bare β-Ga2O3(010), band of the antisymmetric C-H stretch of CH3 bonded to N (the higher in wavenumber of 2 such; 2 modes per cell) at the reacting site after the step SiMe3(NMe2) → SiMe3* + NMe2*, 1.4 nm² cell by rev-vdW-DF2 (remark: such values missed their lab check in r2SCAN+rVV10; the product may have lower forms) -> harmonic wavenumber (intensity-weighted mean) 3056 cm-1
alpha-GaN, defect pair of F in an interstitial position and P substituting for N (F$_{i}$–P$_{N}$), charge +3, C1 symmetry, local vibrational mode: the 2nd highest of 5, in a phonon gap by PBEsol at r2SCAN's lattice (remark: its lab check passed, but had no case like this; the structure may be metastable in r2SCAN) -> harmonic wavenumber 460 cm-1
clean (110) surface of molybdenum, band of the C-H stretch of CH bonded to two C and N (2 modes per cell) at the reacting site after the step SiH3(NiPr2) → SiH3* + NiPr2*, cell area 1.1 nm² by r2SCAN+rVV10 (remark: such values missed their lab check in r2SCAN+rVV10; the product may have lower forms) -> harmonic wavenumber (intensity-weighted mean) 2677 cm-1, harmonic wavenumber with D in place of H 1960 cm-1
α-cristobalite SiO$_2$(101) surface with 4.9 single silanol groups per nm², band of the Si-O stretch of O bonded to B and Si (mixed with the bend of OH bonded to Si; bend of OH bonded to B; the higher in wavenumber of 2 such; one mode per cell) at the reacting site after the step B-O-H* + Hf(NMe2)4 → B-O-Hf(NMe2)3* + HNMe2 (earlier: BCl3 binds at O-H and loses Cl as HCl, then H2O replaces the grafted group's Cl with OH, releasing HCl (twice)), cell area 1.6 nm² by r2SCAN+rVV10 (remark: such values missed their lab check in r2SCAN+rVV10; the product may have lower forms) -> harmonic wavenumber 1096 cm-1